Calculated properties

1. SnHfO4 [Cc]: LDA+U (remark: doubtful: it relaxed to a cell whose proportions differ from the given one's by over 8%) direction-averaged hole mass mh (harmonic mean) 3.735 m_e